Calculated properties

Q: What does r²SCAN give for a •Si≡C3 center with H added close to the interface of SiO2 with (1-100)-oriented 4H-SiC (0.3 Å into the 4H-SiC from interface 1) (remark: one site in one model; a lower structure may be missing; the same calculation in HSE06 missed its lab check)?
A: The binding energy (positive if bound) relative to interstitial H 2.9 Å into the 4H-SiC (Fermi level at the VBM of 4H-SiC) is 1.22 eV, the binding energy (positive if bound) relative to interstitial H 2.9 Å into the 4H-SiC (Fermi level at mid-gap of 4H-SiC) is 3.61 eV and the binding energy (positive if bound) relative to interstitial H 2.9 Å into the 4H-SiC (Fermi level at the CBM of 4H-SiC) is 2.70 eV.